Simulation summary

| Crystal | Space group | Case | Functional | Density of states within about 0.2 eV of the Fermi level [states/eV per atom] |
|---|---|---|---|---|
| (010) SrCaAuZn surface | Amm2 | 8.6 Å slab | DFT-r2SCAN | 0.683 |